First-principles data

crystal; case; functional; remark; result
the gas-phase dissociative ionization e⁻ + RhO(OH)2 → Rh(OH)2⁺ + O + 2 e⁻; -; B2GP-PLYP-D3(BJ)//ωB97X-D3(BJ); "not checked against measurements; a ground state's spin is unsure"; thermodynamic threshold energy at 0 K 13.20 eV
bare Mo(110); reaction MoF6 → MoF4* + F* + F* (in which further bonds part too), 1.12 nm² cell; r2SCAN+rVV10; -; Bader partial charge on the reacting F atom in the transition-state structure -0.71 e